1T-vanadium(IV) telluride by HSE12s -> net moment 0.5 μB/atom